formula, system, theory, remark, overall barrier (without zero-point energy) [eV]
inward hydrogen diffusion at NiSi2(111) (Si-terminated), "2.0 × 10¹⁴ H atoms/cm², migration from the most favorable site no deeper than 2.58 Å to the most favorable one 2.58–5.16 Å deep", r2SCAN+rVV10 on rescaled rev-vdW-DF2 geometries, not checked against measurements, 0.74